| Formula | Symmetry | Case | Functional | Theoretical largest energy gap near the Fermi level [eV] | Theoretical energy separation between the highest filled and lowest empty states [eV] |
|---|---|---|---|---|---|
| GeSi5 | P-1 | arsenic-on-germanium substitution, 1 in every 4 substituted | DFT (PBEsol) | 0.259 | 0.000 |